First-principles data

gas-phase reaction ReCp(C2Me2)(CO)2 → ReCp(CO)2 + butyne, C2Me2: 2-butyne, butyne: 2-butyne by PBE0-D3(BJ) → Re-C distance to the leaving ligand in the reactant 2.185 Å, total Wiberg-Mayer bond order to the leaving ligand 1.00, Bader charge on the leaving ligand in the reactant -0.22 e, electronic dissociation energy to unrelaxed fragments 325 kJ/mol